Calculated properties

reaction of [Ge(OH)₆]²⁻ with C₆H₆O in water to give [Ge(C₆H₅O)(OH)₅]²⁻ and H₂O, ligand, in any protonation state: phenolate / PBE0-D3(BJ)/SMD//B3LYP-D4 with 12 explicit outer waters (remark: not checked against measurements, and ωB97M-V/SMD's mean absolute error on binding constants is 2.5 log units) / log K value for the reaction at 25 °C: 1.5
aqueous-phase complexation reaction Hf(OH)₄(H₂O)₂ + C₆H₆O₃ ⇌ Hf(C₆H₅O₃)(OH)₃(H₂O) + 2 H₂O, ligand, in any protonation state: maltolate / LC-ωPBE-D3(BJ)/SMD//B3LYP-D4 with no outer waters (remark: not checked against measurements, and ωB97M-V/SMD's mean absolute error on binding constants is 9.3 log units) / log K value for the reaction at 25 °C: 9.1
TeO(OH)₂(H₂O) + C₂H₄O₂ = Te(C₂H₃O₂)(OH)₃(H₂O) (aqueous), ligand, in any protonation state: acetate / DLPNO-CCSD(T)/CBS//B3LYP-D4 plus ωB97M-V/SMD solvation with no outer waters (remark: not checked against measurements, and ωB97M-V/SMD's mean absolute error on binding constants is 9.3 log units) / log K value for the reaction at 25 °C: -0.8
the aqueous equilibrium [Hf(OH)6]²⁻ + C2H5NO2 ⇌ [Hf(C2H3NO2)(OH)4]²⁻ + 2 H2O, ligand, in any protonation state: acetohydroxamate / ωB97M-V/SMD//B3LYP-D4 with no outer waters (remark: not checked against measurements, and ωB97M-V/SMD's mean absolute error on binding constants is 9.3 log units) / log K value for the reaction at 25 °C: 6.6 / ΔG° of reaction at 25 °C: -37.4 kJ/mol
conversion of [As(C₂H₄NO₂)(OH)₂] to [As(C₂H₄NO₂)₂(OH)] in water with uptake of C₂H₅NO₂ and release of H₂O, ligand, in any protonation state: glycinate / DLPNO-CCSD(T)/CBS//B3LYP-D4 plus ωB97M-V/SMD solvation with no outer waters (remark: not checked against measurements, and ωB97M-V/SMD's mean absolute error on binding constants is 9.3 log units) / log K value for the reaction at 25 °C: -3.8
the aqueous equilibrium [TiO(H2O)5]²⁺ + C9H7NO ⇌ [TiO(C9H7NO)(H2O)4]²⁺ + H2O, ligand, in any protonation state: 8-hydroxyquinolinate / PBE0-D3(BJ)/SMD//B3LYP-D4 with no outer waters (remark: not checked against measurements, and ωB97M-V/SMD's mean absolute error on binding constants is 9.3 log units) / log K value for the reaction at 25 °C: 5.5
aqueous ligand substitution [MoO₂(C₃H₂O₄)(OH)(H₂O)]⁻ + C₃H₄O₄ → [MoO₂(C₃H₂O₄)(C₃H₃O₄)(H₂O)]⁻ + H₂O, ligand, in any protonation state: malonate / ωB97M-V/C-PCM//B3LYP-D4 with no outer waters (remark: not checked against measurements, and ωB97M-V/SMD's mean absolute error on binding constants is 9.3 log units) / log K value for the reaction at 25 °C: 0.1
aqueous-phase complexation reaction Sn(C₂H₄NO₂)(OH)₃(H₂O) + C₂H₅NO₂ ⇌ Sn(C₂H₄NO₂)₂(OH)₂ + 2 H₂O, ligand, in any protonation state: glycinate / ωB97M-V/SMD//B3LYP-D4 with 12 explicit outer waters (remark: not checked against measurements, and ωB97M-V/SMD's mean absolute error on binding constants is 2.5 log units) / log K value for the reaction at 25 °C: 0.0 / ΔG° of reaction at 25 °C: 0.0 kJ/mol